First-principles data

Q: What does r2SCAN give for CuZr2Ge4 (Cmcm)?
A: The states at the Fermi level is 0.27 per eV per atom.

Q: What does r2SCAN+rVV10 give for UBi2BaS6 (R-3)?
A: The energy of formation is -1.18 eV/atom.